DFT results

| formula | symmetry | case | theory | remark | result |
|---|---|---|---|---|---|
| MgCd4Se5 | Cm | (010) surface, 8.6 Å film | HSE06 hybrid DFT | - | electron affinity χ 3.92 eV |
| hexagonal scandium vanadium boride ScV2B6 | P6/mmm | Zr replacing vanadium, 1 in 12 | HSE06 hybrid DFT | - | substitution energy E_sub -0.36 eV |
| tetragonal indium bismuth telluride InBi3Te4 (100) surface | I4/mmm | 6.4 Å film | r2SCAN meta-GGA | - | average nearest-neighbor distance ⟨dNN⟩ 3.017 Å; slab thickness d between the centres of the outermost atoms 3.550 Å; minimum atomic pair distance r_min 2.937 Å |
| cubic MgZrPtAg intermetallic | F-43m | - | GGA-PBEsol | - | cell volume per atom 17.6 A^3/atom |
| hexagonal yttrium rhodium silicide Y2RhSi3 | P6_3/mmc | Ca replacing Y (next to 12 Si), 1 in 8 | r2SCAN+D3(BJ)-ATM | - | substitution energy E_sub 1.08 eV |
| monoclinic Cu2In2S3Se | C2 | - | r2SCAN+D3(BJ) | - | cell volume per atom 21.6 A^3/atom |
| CaNiSnGe2 | Fmm2 | - | r2SCAN meta-GGA | - | DOS within ~0.4 eV of EF 0.352 states/eV per atom |
| In8AlGaP6Sb4 | C2 | - | r2SCAN+rVV10 | doubtful: it includes the strain energy of another functional's geometry | In4AlP3Sb2–In4GaP3Sb2 mixing energy (Imm2 endmembers as reference) 0.326 meV atom⁻¹ |
| monoclinic silver tin selenide Ag2Sn3Se8 (110) surface | C2/m | 13.0 Å film | HSE06 hybrid DFT | - | theoretical lowest direct band-gap energy E_dir 1.329 eV |
| monoclinic Sr2LaCu9 intermetallic | C2/m | Li replacing Cu (site 3 of 3), 1 in 27 | HSE03 | - | DOS within ~0.4 eV of EF 0.443 states/eV per atom |
| monoclinic tin oxide Sn5O6 | P2_1/c | Se replacing O (site 2 of 3), 1 in 24 | HSE06 hybrid DFT | - | theoretical widest band gap in the vicinity of the Fermi level 2.194 eV; theoretical ε(lowest unoccupied) − ε(highest occupied) 2.194 eV |
| triclinic Ge4Se3SnTe2 | P1 | neutral antisite Ge on the Te sublattice (3-fold site), 30-atom cell, from the pure elements | r2SCAN meta-GGA | - | formation enthalpy 1.42 eV |
| tetragonal Ti3Cu2Ga intermetallic | P4/mmm | (110) slab, 3.9 Å film | DFT-LDA | - | DOS within ~0.2 eV of EF 1.648 states/eV per atom |
| tetragonal V2Ru3 intermetallic | I4/mmm | Zr replacing vanadium, 1 in 10 | r2SCAN meta-GGA | - | substitution energy E_sub 0.21 eV |
| tetragonal iron silicide Fe8Si (101) surface | I4/mmm | 12.5 Å film | HISS | - | theoretical energy gap 0.00 eV |
| orthorhombic francium rubidium bromide Fr4RbBr5 (100) surface | Immm | 10.2 Å film | PET-MAD-S 1.6 (machine-learned potential) | - | surface energy 0.14 J/m2 |
| tetragonal titanium ruthenium silicide Ti2RuSi2 (100) surface | P4/mbm | 6.1 Å film | HSE06 hybrid DFT | - | theoretical energy gap 0.00 eV |
| Mg2Ir3Sb | P-3m1 | (10-10) surface, 11.5 Å film | GGA-PBEsol | - | theoretical energy gap 0.00 eV |
| orthorhombic Al2As2In2PSb | Cmm2 | - | MACE-MPA-0 (machine-learned potential) | - | cell volume per atom 27.0 A^3/atom |
| tetragonal CrZn4 intermetallic | I4/m | - | MACE-MPA-0 (machine-learned potential) | without LO-TO splitting | ω_max(Γ) 174 cm-1 |
| tetragonal BZO | I4/mcm | C replacing O (6-fold site), 4.17% C | LMBJ | - | total magnetization of the cell 2 μ_B; largest single-site spin moment (m_max) 0.739 μ_B |
| hexagonal cesium lanthanum telluride CsLaTe2 | P6_3/mmc | - | r2SCAN meta-GGA | - | unit-cell parameter a 4.763 Å; c-axis length 17.84 Å |
| trigonal HgSTe3Zn3 (11-20) surface | P3m1 | 10.6 Å film | DFT-LDA | doubtful: it includes the strain energy of another functional's geometry | surface energy 0.25 J/m2 |
| monoclinic Ag3FS2SeTe | Cm | - | TASK | - | absorption edge at α = 10 μm⁻¹ 2.251 eV; 589 nm reflectivity 25.89 %; refractive index at a wavelength of 589 nm 3.058; absorption index k at 589 nm 0.193; refractive index at a wavelength of 193 nm 1.956; absorption index k at 193 nm 0.907 |
| Hf4TaN4 | I4/m | (001) surface, 4.5 Å film | HSE06 hybrid DFT | - | theoretical energy gap 0.00 eV |
| trigonal lutetium tin chloride Lu2SnCl2 | P-3m1 | free-standing 2D crystal, 1 layer | DFT-LDA | - | formation energy from the elements -1.49 eV atom⁻¹ |
| AlTiSiN | P63mc | (10-10) surface, 9.8 Å film | GGA-PBEsol | doubtful: the cells may differ in a second way, such as a distortion that only some of them made, so their differences needn't come from the stated change | surface energy 1.44 J/m2 |
| tetragonal lithium silver aluminum selenide LiAgAl2Se4 | I-4 | neutral Se monovacancy, 32-atom cell | MS0 | - | theoretical widest band gap in the vicinity of the Fermi level 2.536 eV; theoretical ε(lowest unoccupied) − ε(highest occupied) 2.536 eV |
| monoclinic LaZn5Ga7 intermetallic | C2 | - | r2SCAN+rVV10 | doubtful | DOS within ~0.4 eV of EF 0.333 states/eV per atom |
| orthorhombic TiAlCoCu2 intermetallic | Cmcm | - | r2SCAN meta-GGA | - | magnetization M 0.17 μ_B/atom |
| tetragonal Pd9AgBi2 intermetallic | P4/mmm | Co replacing Pd (site 2 of 4), 1 in 18 | MACE-MPA-0 (machine-learned potential) | - | substitution energy E_sub 1.14 eV |
| Ba6Ni5O15 | R32 | Se substituting for Ni (site 2 of 3), 1 in 5 | GGA-PBEsol | - | theoretical widest band gap in the vicinity of the Fermi level 0.402 eV; theoretical ε(lowest unoccupied) − ε(highest occupied) 0.402 eV |